crystal & space group & system & theory & remark & result \\
\hline
+2 charge state of a peroxide created by self-trapping of holes in a-In-Zn-O (In-to-Zn ratio of 1 to 3) & - & on atoms within a few Å of an O site at the top of the valence band, originally bonded to Zn at 1.93 Å, Zn at 1.96 Å, Zn at 1.97 Å, Zn at 2.01 Å, Fermi level at the conduction band minimum, against the perfect film & HISS & a learned potential made the glass; not checked against measurements, and a related check on crystals missed; one site in one model & energy required to form the defect in charge state +2 3.78 eV \\
gaseous TeOBr & - & name: bromooxotellurium & ωB97M-V without VV10//ωB97X-D3(BJ) & - & μ$_{tot}$ 3.20 D \\
4H-SiC & P6$_{3}$mc & Sc$_{Si}$ center, 4H polytype, quasi-cubic (k) Si site, charge -1 & HSE06 (partly with r2SCAN force constants) + T-matrix & not checked against measurements; the defect's scattering is probably a little low; a weak resonance can come from the cell's size; from a small supercell, whose images affect the defect strongly & ν$_{res}$ for phonon scattering 5.5 THz \\
reaction Co(iPr-amd)2* + O* → Co(CH3CH(CH2)NC(CH3)NCH(CH3)CH3)(iPr-amd)* + OH* on Co(0001) & - & iPr-amd: N,N'-diisopropylacetamidinate & r2SCAN+rVV10//rev-vdW-DF2 & the same calculation in rev-vdW-DF2 missed its lab check; its magnetic state may differ from rev-vdW-DF2's; the barrier may be far too high, as the path may not begin at the reactant's lowest pose & E$_{a}$ relative to separately adsorbed reactants 1.91 eV \\
β-Ga2O3 & C2/m & interstitial O next to interstitial O, charge +1, spin 1/2, about C1 symmetry, nucleus: O with 3 Ga at 1.84 to 1.94 Å, 2.69 Å from the atom with the most spin & DFT-HSE06 & this charge is never the stable one & isotropic ¹⁷O hyperfine constant A$_{iso}$ -2.70 MHz; ¹⁷O dipolar hyperfine coupling T (A∥ = a$_{iso}$ + 2T) -2.84 MHz; e²qQ/h for ¹⁷O 6.22 MHz; electric field gradient asymmetry parameter 0.37; net unpaired spin inside the atomic Voronoi polyhedron 0.013 electrons; p-projected spin magnetization within the atom's PAW sphere 0.012 electrons \\
reaction Si(CH3)3(N(C(CH3)(NCH(CH3)2))(CH(CH3)2))* → iPr-amd* + Si(CH3)3* on Cu(111) & - & iPr-amd: N,N'-diisopropylacetamidinate & harmonic transition-state theory on r2SCAN+rVV10//rev-vdW-DF2 & the same calculation in rev-vdW-DF2 missed its lab check on barriers; the surface itself rearranges & log10 k$_{f}$(200 °C) in s⁻¹ -5.3; log10 k$_{f}$(300 °C) in s⁻¹ -2.5; log10 k$_{f}$(400 °C) in s⁻¹ -0.5; 300 °C reverse rate constant per site at unit coverages, log10(k/s⁻¹) -7.5; log10 of the reactive sticking coefficient at 300 °C -11.0 \\
α-Al$_{2}$O$_{3}$ & - & Ge$_{Al}$ center, charge -1, no free-carrier scattering, 1e20 defects/cm³, averaged over directions & HSE06 (partly with r2SCAN force constants) + T-matrix and Boltzmann transport & the same calculation in r2SCAN missed its lab check on dopants that give free carriers; the defect's scattering is probably a little low & lattice thermal conductivity at 300 K with a boundary scattering length of 20 nm 10.3 W m-1 K-1; lattice thermal conductivity at 300 K with a boundary scattering length of 100 nm 15.7 W m-1 K-1; lattice thermal conductivity at 300 K with a boundary scattering length of 1000 nm 22.5 W m-1 K-1 \\
reaction Sc(N(CH3)2)3(g) + 6 [AlH(CH3)2]2(g) → Al3Sc(s) + 9 Al(CH3)3(g) + 3 HCN(g) + 9 H2(g) & - & - & ωB97M(2) with measured sublimation enthalpies and rev-vdW-DF2's formation energy of the solid & the same calculation in ωB97M-V missed its lab check & ΔH(298 K) of reaction 6.99 eV \\
OH-terminated amorphous HfO$_{2}$ (6.7 OH nm⁻²) & - & reaction C6H9* + H* → BuCCH at a full inhibitor layer of 1-hexyne (bound by BuCCH + OH* → C6H9* + H2O; 5.0 per nm²), 1.19 nm² cell & transition-state theory on HSE06-D3(BJ)//r2SCAN+rVV10 & r2SCAN+rVV10 missed its lab check on layers' densities and losses; one patch of a glass that a learned potential made; the loss may only thin the layer; the reference surface relaxed to a lower form & log10 of the net turnover frequency in s⁻¹ at 150 °C, neglecting competing reactions 5.3; log10 of the net turnover frequency in s⁻¹ at 250 °C, neglecting competing reactions 6.9; log10 of the net turnover frequency in s⁻¹ at 350 °C, neglecting competing reactions 8.0; log10 of the net turnover frequency in s⁻¹ at 450 °C, neglecting competing reactions 8.8 \\
Hf1 O4 Zr1 & Pc & V$_{O}$–N$_{O}$ complex, polar orthorhombic phase, Hf and Zr in alternate (001) planes, charge +3, on the O site with 2 Hf at 2.04 to 2.14 Å and 1 Zr at 2.17 Å and the O site with 2 Zr at 2.03 to 2.16 Å and 1 Hf at 2.13 Å, atom: N with 1 O at 1.51 Å, 2 Hf at 2.17 to 2.34 Å and 1 Zr at 2.19 Å, part of the defect & DFT-r2SCAN & - & ground-state Bader charge of N -0.96 e \\
Ir & Fm$\bar{3}$m & substitutional Ru on the Ir site at the 1/2⟨110⟩ edge dislocation, Burgers vector 1/2⟨110⟩, line along ⟨112⟩, glide plane (111), one defect per 9.4 Å of line & RPBE on PBEsol geometries & the same calculation in r2SCAN missed its lab check in other metals & defect–dislocation interaction energy, with attraction counted as positive 0.07 eV \\
an isolated pair of neutral Nb and In atoms & - & lowest electronic state found, relative to the separate atoms & scalar-relativistic PBE0 & not checked against measurements & interaction potential at an internuclear distance of 2.4 Å -1.121 eV \\
aqueous conversion of [Ta(C4H3O6)(OH)3]⁻ (distorted octahedral, singlet, ligand bound by 1 alcohol O and 2 carboxyl O, protonated at alcohol O) to [Ta(C4H3O6)(OH)3(H2O)]⁻ (octahedral, singlet, ligand bound by 1 alcohol O and 1 carboxyl O, protonated at alcohol O) & - & balanced by liquid water; ligand, in any protonation state: L-tartrate & PBE0-D3(BJ)/SMD//B3LYP-D4 with no outer waters & not checked against measurements & ΔG°(25 °C) 17.6 kJ/mol \\
amorphous InGaZnO4 (cooled at 270 K/ps) & - & In atom (neighbours O at 2.10, 2.11, 2.12 and 2.27 Å; nearest metal In at 2.92 Å; 1.49 Å from the defect) at an O vacancy (charge +1; the missing O was bonded to 3 In and 1 Ga; nearest metals In at 1.5 Å, In at 2.1 Å, In at 2.4 Å, Ga at 2.8 Å and In at 3.6 Å) & DFT-r2SCAN & not checked against measurements; a learned potential made the glass; this method's Ga and In couplings were 30 to 70% too small in two measured radicals; the isotropic part lacks core polarization; this form is never the stable one in HSE06 & Fermi contact term for ¹¹⁵In 1133 MHz; weakest principal hyperfine coupling to the indium-115 nucleus 1102 MHz; principal hyperfine parameter A$_{ii}$ of ¹¹⁵In (second largest in magnitude) 1108 MHz; principal ¹¹⁵In hyperfine coupling constant of greatest magnitude 1189 MHz \\
MoO$_{2}$Cl$_{2}$ on 1 ML H-capped Si(111) (one H atop each top Si) & - & coverage 0.87 per nm², intact & r2SCAN+rVV10 & at best metastable, as a reacted form is lower in r2SCAN+rVV10 & min. nonbonded d(Mo···H), Mo in adsorbate, H in surface 2.69 Å; largest-magnitude change in Mo-O bond length on adsorption (signed) 0.005 Å; largest-magnitude change in Mo-Cl bond length on adsorption (signed) 0.005 Å \\
gas-phase PH(CF$_{3}$) fragmentation yielding PH and CF$_{3}$ & - & - & CCSD(T)//ωB97X-D3(BJ) & not checked against measurements & 0 K bond dissociation energy 2.81 eV \\